crystal; symmetry; system; method; remark; result
Ga₂SeTe; P-6m2, hexagonal; iodine-for-tellurium substitution, with 25% iodine; DFT-LDA; -; calculated E_gap (HOMO-LUMO) 0.000 eV
GeHf₂O₆; C222, orthorhombic; nitrogen-for-oxygen substitution (next to 2 Hf), with 16.7% nitrogen; DFT (PBE); doubtful; calculated E_gap (HOMO-LUMO) 0.000 eV
Sb₄Se₃Te₃; P-1, triclinic; neutral antimony monovacancy (next to 2 Se and 4 Te), periodic cell with 30 atoms; r2SCAN+D3(BJ); -; calculated E_gap (HOMO-LUMO) 0.000 eV
As₂In₇P₅; R3m, rhombohedral; -; DFT (PBE); -; calculated E_gap (HOMO-LUMO) 0.000 eV
S₃SeSnTi; P3m1, trigonal; bromine-for-selenium substitution, substituted fraction x = 1/4; HSE06 hybrid DFT; -; calculated E_gap (HOMO-LUMO) 0.000 eV
As₃B₃GaSb; Pmm2, orthorhombic; tin-for-boron substitution (site 2 of 3), substituted fraction x = 1/12; DFT (PBEsol); -; calculated E_gap (HOMO-LUMO) 0.000 eV
SnGe3Se3Te; Pm; neutral Te vacancy, 32-atom cell; optB88-vdW; -; calculated E_gap (HOMO-LUMO) 0.101 eV
SiGe; Pmma; In substituting for Si, 1 in 16; DFT (PBE); -; calculated E_gap (HOMO-LUMO) 0.000 eV
CaSi₈Sr₃; R32, rhombohedral; neutral silicon interstitial, periodic cell with 24 atoms; HSEsol; -; calculated E_gap (HOMO-LUMO) 0.164 eV
In6As5Sb; P3m1; Cd substituting for In (site 2 of 6), 5.56% Cd; PBE+D3(BJ); -; calculated E_gap (HOMO-LUMO) 0.000 eV
cubic SrTiO3; Pm-3m; Bi substituting for Ti, 1 in 8; HSE06 hybrid DFT; -; calculated E_gap (HOMO-LUMO) 0.000 eV
mohite (dicopper tin trisulfide); -; -; DFT (PBEsol); doubtful: the k-points may have missed a band edge, or a crossing of bands; calculated E_gap (HOMO-LUMO) 0.065 eV
Ge₃PbSSeTe₂; Pm, monoclinic; arsenic-for-selenium substitution, substituted fraction x = 1/4; DFT (PBE); -; calculated E_gap (HOMO-LUMO) 0.000 eV
laitakarite (Bi4Se3); R-3m; Br substituting for Se (6-fold site), under +0.8% of biaxial strain in the (0001) plane, 1 in 12; PBE+D3(BJ); -; calculated E_gap (HOMO-LUMO) 0.000 eV
AlAs₂In; R3m, rhombohedral; neutral arsenic monovacancy (next to 1 Al and 3 In), periodic cell with 32 atoms; DFT (PBEsol); -; calculated E_gap (HOMO-LUMO) 0.000 eV
AsGaPTl; Pmm2, orthorhombic; carbon-for-phosphorus substitution, 25% C doping, -0.75% biaxial strain in the (001) plane ({001} in the parent tetragonal cell); r2SCAN meta-GGA; -; calculated E_gap (HOMO-LUMO) 0.000 eV
2H-tungsten(IV) selenide; -; neutral tungsten monovacancy, periodic cell with 24 atoms; DFT-LDA; -; calculated E_gap (HOMO-LUMO) 0.000 eV
ZrTiS4; P-3m1; neutral S vacancy (next to 3 Zr), 24-atom cell; PBE+D3(BJ); doubtful: the moment doesn't fit the electron count, so bands are partly filled on this k-mesh; calculated E_gap (HOMO-LUMO) 0.000 eV
HfS₂Se₂Zr; P-3m1, trigonal; neutral sulfur monovacancy, periodic cell with 24 atoms; r2SCAN+D3(BJ); doubtful: the moment doesn't fit the electron count, so bands are partly filled on this k-mesh; calculated E_gap (HOMO-LUMO) 0.000 eV
Pb₄Se₃Te; R-3m, rhombohedral; neutral selenium monovacancy (site 2 of 2), periodic cell with 32 atoms; DFT (PBEsol); -; "calculated E_gap (HOMO-LUMO) 0.000 eV; calculated maximum gap around the Fermi energy 0.219 eV"
CdNaSb; Pnma, orthorhombic; tellurium-for-antimony substitution, with 25% tellurium; rSCAN; -; calculated E_gap (HOMO-LUMO) 0.000 eV
trigonal tellurium; P3₂21, trigonal; neutral monovacancy, periodic cell with 27 atoms; DFT-LDA; -; calculated E_gap (HOMO-LUMO) 0.000 eV
As₂Ga₅InSb₄; P3m1, trigonal; neutral gallium monovacancy (site 4 of 5), periodic cell with 36 atoms; r2SCAN+D4; -; calculated E_gap (HOMO-LUMO) 0.000 eV
HgTe₂Zn; P-4m2, tetragonal; indium-for-zinc substitution, with 25% indium; DFT (PBE); -; calculated E_gap (HOMO-LUMO) 0.000 eV
Al₂Ga₄N₃P₃; P3m1, trigonal; -; revTPSS; -; calculated E_gap (HOMO-LUMO) 0.000 eV
CdO; Fm-3m; neutral Cd vacancy, 32-atom cell; DFT (PBE); -; calculated E_gap (HOMO-LUMO) 0.000 eV
Mo2S3Se; P-3m1; I substituting for Se, 1 in 6; DFT-LDA; -; calculated E_gap (HOMO-LUMO) 0.000 eV
NbP₂Ta; Cm, monoclinic; -; DFT (PBEsol); -; calculated E_gap (HOMO-LUMO) 0.000 eV
NbO₆SbTi; P-1, triclinic; nitrogen-for-oxygen substitution (site 4 of 6), with 4.17% nitrogen; DFT (PBEsol); -; calculated E_gap (HOMO-LUMO) 0.652 eV
MoTe₄W; P-6m2, hexagonal; phosphorus-for-tellurium substitution (next to 3 W), substituted fraction x = 1/16; r2SCAN+rVV10; doubtful: the moment doesn't fit the electron count, so bands are partly filled on this k-mesh; calculated E_gap (HOMO-LUMO) 0.000 eV
Mo₄S₃Se₄Te; P3m1, trigonal; neutral sulfur monovacancy (site 1 of 3), periodic cell with 48 atoms; HSE06 hybrid DFT; doubtful: the step to a band edge, which was taken from another method's bands, may not hold here; calculated E_gap (HOMO-LUMO) 0.000 eV
Ge₃Si₁₁; Cm, monoclinic; neutral silicon monovacancy (site 10 of 11), periodic cell with 56 atoms; PW91; -; calculated E_gap (HOMO-LUMO) 0.000 eV